[r2SCAN] Ti substituting for Mo at the coincidence interface of tetragonal MoSi2(110) with N-terminated TiN(111), lowest-energy site, one solute atom per 0.71 nm², 4:9 surface unit cell match, twist angle 0.1°, TiN strain 0.9% and 0.6% (remark: an idealized interface, with no sites tried inside the TiN): nearest N neighbor distance of the Ti solute = 2.08 Å, nearest Si neighbor distance of the Ti solute = 2.49 Å, solute-to-nearest-Ti distance for the Ti solute = 2.72 Å, net Bader charge of the Ti solute = 1.59 e, magnetic moment of the Ti solute (Hirshfeld) = 0.00 Bohr magnetons, Ti solute Voronoi volume = 13.3 Å^3